DFT (r2SCAN) run on anatase (titanium dioxide), Ti-site Ni finished: net atomic charge of Ni from Bader analysis, defect charge state +3 = 1.62 e, net atomic charge of Ni from Bader analysis, defect charge state +2 = 1.58 e, net atomic charge of Ni from Bader analysis, defect charge state 0 = 1.63 e, net atomic charge of Ni from Bader analysis, defect charge state -1 = 1.55 e, net atomic charge of Ni from Bader analysis, defect charge state -2 = 1.38 e
CCSD(T)//ωB97X-D3(BJ) run on gas-phase ion-pair formation e⁻ + ScHEt2 → ScEt2⁺ (rearranged) + H⁻ + e⁻ (remark: not checked against measurements) finished: thermochemical threshold at 0 K = 7.88 eV